Task: estimate the HSE06 on r²SCAN geometries result for Li on Ga's site at the threading mixed (a+c) dislocation in GaN (P63mc) (Burgers vector 1/3⟨11-23⟩, line along [0001], glide plane (1-100), lowest core structure found, one defect per 10.4 Å of line) (remark: the same calculation in r2SCAN missed its lab check in Si; may not be converged with the cell's size).
Answer: binding energy to the dislocation (positive if they attract, Fermi level at mid-gap, charge 0 at the core and -2 in the bulk) 2.94 eV, binding energy to the dislocation (positive if they attract, charge 0) 4.54 eV and binding energy to the dislocation (positive if they attract, charge -2) 1.90 eV